| Compound | Symmetry | System | Method | Remark | Result |
|---|---|---|---|---|---|
| β-Si3N4(0001) with 6.0 OH and 6.0 NH per nm² | - | etch step (*N)SiF3 + HF(g) + H2O(g) → *NH + H2O(g) + SiF4(g) (HF breaking the last Si-N back bond, with H2O as the proton's relay; once the site has reacted with 2 HF), 1.50 nm² cell | HSE06-D3(BJ)//r2SCAN+rVV10 | one edge is a state of the slab's back; the surface is metastable, as it has a lower form | computed thin-slab bandgap (before the etch step, surface states included) 5.02 eV; pre-reaction highest occupied energy level of the slab with respect to vacuum -7.11 eV; energy of the lowest unoccupied state of the initial slab, referenced to vacuum -2.10 eV; computed E_LUMO − E_HOMO of the reacted thin slab (surface states counted, any gas product removed) 5.02 eV; highest occupied energy level of the slab relative to vacuum after the reaction step and removal of any gaseous product -7.06 eV; lowest unoccupied energy level of the slab relative to vacuum after the reaction step and removal of any gaseous product -2.03 eV |
| Mo(OH)Cl₄(ads) → MoOCl₄(ads) + H(ads) on tetragonal MoSi₂(110) (Mo/Si termination) | - | - | optB88-vdW//rev-vdW-DF2 | the same calculation in rev-vdW-DF2 missed its lab check | activation energy from the adsorbed reactant 1.38 eV |
| slab model of the monoclinic HfO₂ (111) surface (P21/c, free-standing, 5 cation layers) | - | each face with 2 O exchanged for NH per 49 Å² | r2SCAN+rVV10 | not checked against measurements | surface stress along the 7.26 Å cell edge (tensile positive) 4.18 N/m; τ⊥ (surface stress normal to the 7.26 Å cell edge, tension positive) 1.92 N/m; absolute in-plane shear surface stress parallel to the 7.26 Å cell edge 1.51 N/m |
| EtSH adsorbed on amorphous SiO2 with 4.1 F per nm² | - | adsorbed as the whole molecule, 0.69 per square nanometre | r2SCAN+rVV10 | one small patch, and a learned potential made the glass; the surface is metastable, as it has a lower form | minimum nonbonded S(ads)···F(surf) distance 3.08 Å |
| gas-phase ScBr₃···AlH(CH₃)₂ adduct formed prior to ligand exchange to ScHBr₂ and Al(CH₃)₂Br | - | spin singlet | r2SCAN-D4//ωB97X-D3(BJ) | not checked against measurements | relative enthalpy ΔH at 298 K (isolated reactants taken as zero) -139.7 kJ/mol |
| diamond cubic Si | Fd-3m | interstitial Ru, charge +1, spin 1/2, about D2d symmetry | hybrid DFT (HSE06) | - | combined contribution of all ruthenium atoms to the net spin magnetisation 0.60 electrons; combined contribution of all silicon atoms to the net spin magnetisation 0.40 electrons |
| non-crystalline In–Ga–Zn oxide with [In]:[Ga]:[Zn] = 1:2:1 | - | Ga atom (bonded to 4 O; to 5 O without the defect; 2.49 Å from the defect) at an O vacancy (charge 0; the missing O was bonded to 1 In, 2 Ga and 1 Zn; nearest metals In at 1.4 Å, Ga at 1.8 Å, Zn at 2.5 Å, Ga at 2.5 Å and Ga at 3.5 Å) | DFT (r2SCAN) | such values missed their lab check; a learned potential made the glass | ⁷¹Ga quadrupole coupling constant (C_Q) -11.6 MHz; EFG asymmetry parameter η 0.73 |
| bare Ru(0001) slab | - | Si atom (bonded to O and 3 C) of intact adsorbed SiMe3(OH), adsorbed at an areal density of 0.99/nm² | PBEsol ΔSCF on r2SCAN+rVV10 geometries | its lab check passed, but had no case like this; the hole is probably overscreened in this small cell | binding energy Eb of the silicon 2p3/2 level with respect to the Fermi energy after calibration to one experimental line 101.06 eV |
| monoclinic gallium oxide | - | Pd_Ga defect, global-minimum configuration found for each charge state | hybrid DFT (HSE06) | not checked against measurements | relaxation volume for q = +1, EF at the VBM 1.2 Å^3; V_rel (q = +1, EF = CBM) 8.6 Å^3; sensitivity of the defect formation energy to biaxial tensile strain in the (001) plane, charge state +1, electron chemical potential at the VBM -17 meV/%; ∂E_form/∂ε for [100] uniaxial loading with free lateral relaxation, tensile strain positive, charge +1, Fermi energy at the VBM 7 meV/% |
| low-density a-InGaZnO₄ model with ρ = 4.75 g·cm⁻³ | - | O atom (bonded to 2 Ga and 1 Zn; 2.78 Å from the defect) at interstitial H (charge -1; as H on metal; nearest metals Ga at 1.6 Å, Zn at 2.1 Å, Ga at 3.2 Å, Zn at 3.4 Å and In at 3.7 Å) | LAK on r2SCAN geometries | such values missed their lab check; a learned potential made the glass; usually not the lowest form at this charge | ¹⁷O NMR quadrupolar coupling parameter C_Q 4.25 MHz |
| the reaction SiClN(CH3)2* → SiN(CH3)2* + Cl* on Si-terminated tetragonal WSi2(112) | - | - | harmonic transition-state theory on rev-vdW-DF2 | this method missed its lab check on barriers | base-10 logarithm of the forward reaction rate constant in s⁻¹ at 200 °C 8.4; base-10 logarithm of the forward reaction rate constant in s⁻¹ at 300 °C 9.2; base-10 logarithm of the forward reaction rate constant in s⁻¹ at 400 °C 9.7; log10(k_rev/s⁻¹) at 300 °C, per site at unit coverages 7.0 |
| reaction cyclo[CH(SiCl)CHCHCHCH]* → (Cp)* + SiCl* on Si/Ti-terminated C54-TiSi2(131) (axes a < b < c) | - | - | harmonic transition-state theory on r2SCAN+rVV10//rev-vdW-DF2 | the same calculation in rev-vdW-DF2 missed its lab check on barriers; an earlier saddle may be higher | base-10 logarithm of the forward reaction rate constant in s⁻¹ at 200 °C 9.5; base-10 logarithm of the forward reaction rate constant in s⁻¹ at 300 °C 10.1; base-10 logarithm of the forward reaction rate constant in s⁻¹ at 400 °C 10.6; log10(k_rev/s⁻¹) at 300 °C, per site at unit coverages 0.2 |
| gas-phase abstraction Ru(C2H5)Cp(CO)2 + NH2 → Ru(CH3CH)Cp(CO)2 + NH3 | - | - | transition-state theory with Eckart tunneling on r2SCAN-D4//ωB97X-D3(BJ) | not checked against measurements | log10 k_HPL at 100 °C (k in cm³/molecule/s) -11.8; log10 k_HPL at 200 °C (k in cm³/molecule/s) -12.1; log10 k_HPL at 300 °C (k in cm³/molecule/s) -12.3; log10 k_HPL at 400 °C (k in cm³/molecule/s) -12.4 |
| zero-bias MIM junction of FE Hf₀.₅Zr₀.₅O₂(111) (Pca2_1) with Ti(0001) on both sides | - | 6 cation planes thick, ordered alloy, hcp Ti strained to fit the film, abrupt single-domain model, polarization counted from cubic fluorite, at the interface that the polarization points toward | r2SCAN+rVV10 | not checked against measurements; the electrode is strained by up to 7.9%; an electrode reconstructed | O(film)–Ti(electrode) contacts per unit interface area 22.1 per nm²; shortest O(film)–Ti(electrode) distance 1.99 Å; mean contact distance between the film's oxygen and the electrode's titanium atoms 2.17 Å; Zr(film)–Ti(electrode) contacts per unit interface area 19.9 per nm²; shortest Zr(film)–Ti(electrode) distance 2.84 Å; mean contact distance between the film's zirconium and the electrode's titanium atoms 3.21 Å |
| cyclo-C(CH₂CH₃)(O)CHCHCHCH adsorption structure on Ni(111) | - | - | rev-vdW-DF2 | this method missed its lab check | formation energy w.r.t. CH₄(g) + H₂O(g) + H₂(g) 6.16 eV |
| clean TiC(100) versus amorphous HfO₂ with a surface OH density of 6.7 per nm² | - | initial uptake of MoO2Cl2 after the inhibitor butanethiol (100 Pa; a layer with a one-molecule gap in each cell wherever it stays), p_precursor = 10 Pa | transition-state theory on rev-vdW-DF2//r2SCAN+rVV10 (no better than guessing on published processes) | this method missed its lab check on sticking probabilities; first steps on ideal surfaces, not a film's selectivity; one patch of a glass that a learned potential made; the limits are for a further step that takes 1 s or no time; this approach missed its lab check on selectivity | log₁₀ of uptake rate on TiC(100) over HfO₂ (lower limit, 250 °C) 0.0; upper bound on log10(r_TiC(100)/r_HfO₂) at 250 °C 1.2 |